[LAK] La5RuPb3 (space group P6_3/mcm), after r2SCAN structural relaxation: areal ballistic conductance for transport normal to the (0001) plane = 0.294 ×10¹⁵ S/m², areal ballistic conductance for transport normal to the (10-10) plane = 0.131 ×10¹⁵ S/m², areal ballistic conductance for transport normal to the (11-20) plane = 0.132 ×10¹⁵ S/m², areal ballistic conductance for transport normal to the (10-11) plane = 0.237 ×10¹⁵ S/m²
[HSE06 hybrid DFT] fluorite-type PtSn2, after r2SCAN structural relaxation: areal ballistic conductance for transport normal to the (001) plane = 0.470 ×10¹⁵ S/m², areal ballistic conductance for transport normal to the (110) plane = 0.502 ×10¹⁵ S/m², areal ballistic conductance for transport normal to the (111) plane = 0.533 ×10¹⁵ S/m²